compound & space group & case & functional & result \\
\hline
Ga5Al2SbAs6 & R3m & - & r2SCAN & calculated energy gap 0.17 eV \\
MgCdSn$_2$Bi$_4$ & No. 82 & - & r2SCAN & electronic density of states near the Fermi level (within about 0.2 eV) 0.028 states/eV per atom \\
Co$_2$PtNi & No. 139 & biaxially strained by -3% in the (100) plane, cell otherwise fixed & r2SCAN & electronic density of states near the Fermi level (within about 0.2 eV) 0.712 states/eV per atom; mean carrier speed at the Fermi energy 4.324 10⁵ m/s; spin polarisation near the Fermi level -63.06 %; largest atomic spin magnetic moment 2.002 μ_B; energy difference ΔE with respect to the unstrained lattice 35.70 meV per atom; average in-plane stress (σ$_{xx}$ + σ$_{yy}$)/2 (tensile > 0) -17.07 GPa \\
Ta3WCo2 & Fmm2 & -0.75% biaxial strain in the (001) plane & r2SCAN+rVV10 & electronic density of states near the Fermi level (within about 0.2 eV) 0.809 states/eV per atom; energy difference ΔE with respect to the unstrained lattice 1.903 meV per atom; average in-plane stress (σ$_{xx}$ + σ$_{yy}$)/2 (tensile > 0) -2.701 GPa \\